Simulation summary

- NaCaAu2As2 [No. 187]: r2SCAN meta-GGA average volume per atom 22.9 A^3/atom
- CsZr5N6 [No. 194]: r2SCAN+rVV10 average volume per atom 13.7 A^3/atom